Relaxed structures from a DFT study of the aqueous cleavage of the Si-N bond of SiF3-NHSiF3 (a cluster model of silicon nitride) by OH⁻; 3 further explicit waters

They can include metastable forms and fragments. Learned potentials proposed many of the starting structures.

The reactants' complex (6 F, 8 H, 1 N, 4 O and 2 Si atoms, charge -1, singlet), relaxed in B3LYP-D4 in a continuum of water:
21
pbc="F F F"
F 2.864 2.348 -1.037
Si 1.429 1.624 -1.021
F 1.196 1.23 -2.562
F 0.398 2.838 -0.81
N 1.237 0.401 0.028
Si 2.062 -0.5 1.094
F 1.993 -2.081 0.813
F 3.638 -0.212 1.225
F 1.536 -0.391 2.609
O -2.518 0.713 -1.308
O -0.672 -1.42 -1.296
O -1.662 -2.063 1.222
O -1.428 0.75 1.249
H -1.29 -1.975 0.311
H -2.19 1.482 -1.799
H -1.369 -0.746 -1.467
H 0.054 -0.88 -0.914
H -2.199 0.848 -0.383
H -0.968 -2.504 1.734
H -0.509 0.743 0.901
H -1.601 -0.205 1.408

The products' complex (6 F, 8 H, 1 N, 4 O and 2 Si atoms, charge -1, singlet), relaxed in B3LYP-D4 in a continuum of water:
21
pbc="F F F"
F 1.644 -2.341 -0.863
Si 0.884 -2.671 0.502
F 1.827 -2.071 1.644
F 1.047 -4.257 0.658
N -0.736 -2.335 0.574
Si 0.062 1.251 1.209
F -1.419 0.49 0.863
F 1.559 1.991 1.569
F -0.081 0.795 2.777
O 0.803 0.183 0.143
O -0.406 0.013 -2.354
O -0.601 2.705 0.721
O -1.62 2.536 -1.942
H -1.413 -3.066 0.78
H 0.008 3.455 0.782
H 0.302 0.025 -3.015
H -1.122 -1.391 0.594
H 0.06 0.013 -1.487
H -1.225 1.668 -2.179
H 1.754 0.336 0.043
H -1.327 2.672 -1.018

An intermediate (6 F, 8 H, 1 N, 4 O and 2 Si atoms, charge -1, singlet), relaxed in B3LYP-D4 in a continuum of water:
21
pbc="F F F"
F -0.845 0.893 2.039
Si -0.784 -0.694 2.259
F -2.29 -1.107 2.591
F -0.019 -0.854 3.656
N 0.012 -1.581 1.095
Si -0.452 -1.669 -0.59
F -1.789 -0.64 -0.172
F -1.526 -2.806 -1.093
F 0.832 -2.725 -0.921
O 0.095 -0.602 -1.743
O 2.442 0.642 -0.962
O 0.753 2.547 0.117
O -0.931 1.936 -1.981
H 0.842 -2.097 1.387
H -0.407 0.245 -1.833
H 1.685 0.1 -1.29
H 2.898 0.074 -0.322
H 0.31 2.124 0.87
H 1.429 1.889 -0.175
H -0.399 2.262 -1.214
H -1.855 2.063 -1.719

An intermediate (6 F, 8 H, 1 N, 4 O and 2 Si atoms, charge -1, singlet), relaxed in B3LYP-D4 in a continuum of water:
21
pbc="F F F"
F -0.013 3.765 -0.138
Si 0.729 2.386 -0.521
F 0.736 2.426 -2.132
F 2.268 2.709 -0.163
N 0.093 1.001 0.054
Si -0.24 0.564 1.638
F -1.66 0.97 2.335
F 0.566 1.789 2.472
F 0.618 -0.582 2.424
O 1.45 -1.074 -1.274
O -2.095 0.053 -1.343
O -1.285 -1.035 1.032
O 0.329 -2.996 0.264
H -1.258 0.485 -1.006
H 2.391 -0.928 -1.09
H -1.811 -0.505 -2.083
H 0.98 -0.326 -0.808
H -1.794 -0.821 0.211
H -0.712 -1.821 0.783
H 0.821 -2.405 -0.364
H -0.114 -3.654 -0.293

An intermediate (6 F, 8 H, 1 N, 4 O and 2 Si atoms, charge -1, singlet), relaxed in B3LYP-D4 in a continuum of water:
21
pbc="F F F"
F 0.414 3.669 0.973
Si -0.13 2.277 1.534
F 0.36 2.241 3.053
F -1.715 2.463 1.622
N 0.218 0.928 0.617
Si 1.8 0.349 0.251
F 2.508 1.617 1.119
F 2.549 -0.75 1.193
F 2.587 0.799 -1.103
O 1.152 -1.07 -0.717
O -0.594 -2.447 0.57
O -1.978 -0.562 -0.396
O -0.575 -0.384 -2.491
H -0.623 0.414 0.263
H 0.561 -1.718 -0.184
H -1.294 -1.765 0.221
H -0.81 -3.295 0.153
H -1.282 -0.448 -1.733
H -2.929 -0.413 -0.304
H -0.788 -1.088 -3.121
H 0.568 -0.813 -1.522

An intermediate (6 F, 8 H, 1 N, 4 O and 2 Si atoms, charge -1, singlet), relaxed in B3LYP-D4 in a continuum of water:
21
pbc="F F F"
F 0.061 -3.276 -1.959
Si 0.055 -2.476 -0.569
F -1.399 -2.794 0.029
F 1.04 -3.342 0.36
N 0.531 -0.897 -0.6
Si -0.303 0.417 -1.511
F 0.602 0.333 -2.937
F -1.397 -0.778 -2.083
F -1.319 1.623 -2.154
O -1.614 0.559 0.063
O -0.512 0.094 2.445
O 0.707 1.611 -0.754
O 1.684 1.514 1.727
H 1.347 -0.645 -0.046
H -1.22 0.39 0.968
H 0.338 0.591 2.313
H -2.036 1.432 0.104
H -0.962 0.544 3.176
H 0.512 2.512 -1.044
H 1.37 1.57 0.781
H 2.515 1.017 1.692
